cubic Cr₃NbC₄ in Pm3̄m; PBEsol+DMFT; largest lasting moment of a d shell in the paramagnet: 0.836 μB; largest instantaneous moment of a d shell: 2.067 μB; mass enhancement of the quasiparticles: 1.900